Computed values

When the etch step (*Si)SiH3 + H2O(g) → *SiH + SiH3(OH)(g) (H2O breaking the last Si-Si back bond) on H-terminated Si(111) with one H per top-layer Si atom (1.15 nm² supercell) is calculated with r²SCAN+rVV10, the length of the new Si-H bond in the product is 1.50 Å.